Computed values

Task: estimate the r²SCAN result for Nb substituting for Bi in Bi2Si3O9 (space group P63/m) (1 in 4).
Answer: computed widest gap near the Fermi level 2.550 eV and computed gap between filled and empty levels 0.000 eV

Q: What does HSE give for Cd at the Na position (CdNa) in ordered CsNa₀.₅Li₀.₅Te (space group P4̄m2) (substitution level 1/4)?
A: The computed widest gap near the Fermi level is 2.276 eV and the computed gap between filled and empty levels is 0.000 eV.

Q: What does SOGGA give for Ga₂Co₃Ca (space group P6/mmm)?
A: The density of states within about 0.4 eV of the Fermi level is 1.101 states/eV per atom, the spin polarisation near the Fermi level is -55.07 % and the largest spin moment on one atom is 0.841 μB.

Task: estimate the TASK result for scheelite-type BaWO4 (space group I41/a).
Answer: computed widest gap near the Fermi level 6.012 eV and computed gap between filled and empty levels 6.012 eV

Q: What does GGA-PBEsol give for InPd (space group C2/m)?
A: The density of states within about 0.4 eV of the Fermi level is 0.367 states/eV per atom.

Q: What does HSE give for a neutral native Pd interstitial (Pdᵢ) in AuPdPt₂Ba₆ (space group R3) (30-atom cell, μi = μi(pure element)) (remark: doubtful: it includes the strain energy of another functional's geometry)?
A: The defect formation energy is -0.9 eV.

Task: estimate the HISS result for a (010) slab of CuPt₂Co₂ (space group Imm2) (5.4 Å slab) (remark: doubtful: it includes the strain energy of another functional's geometry).
Answer: surface energy 1.7 J/m2

Q: What does HSE give for Cr at the vanadium position (Cr_V) (site 3 of 3) in SnV₃O₈ (space group P1) (substitution level 1/9)?
A: The computed widest gap near the Fermi level is 2.187 eV, the computed gap between filled and empty levels is 2.187 eV, the net spin moment of the cell is 10 μB and the largest spin moment on one atom is 2.558 μB.